DFT results

RPBE//rev-vdW-DF2 run on the reaction CCCHCCHCC* → CCHCCHCC* + C* on Ru(10-15) (remark: the barrier may be too low, as DFT didn't follow the whole path) finished: activation barrier from the adsorbed reactant = 1.38 eV
RPBE//rev-vdW-DF2 run on the reaction CH3O* → CH3* + O* on Mo(110) (remark: a stray imaginary mode, so a lower structure may lie near) finished: activation barrier from the adsorbed reactant = 1.17 eV
RPBE//rev-vdW-DF2 run on the reaction cyclo[CH2CH2CH2CHCHCH]* → chd* + H* on Rh(111), chd: 1,3-cyclohexadiene finished: activation barrier from the adsorbed reactant = 0.65 eV
optB88-vdW//rev-vdW-DF2 run on IrCl* → Ir* + Cl* on Ir(111) (remark: the same calculation in rev-vdW-DF2 missed its lab check) finished: activation barrier from the adsorbed reactant = 1.09 eV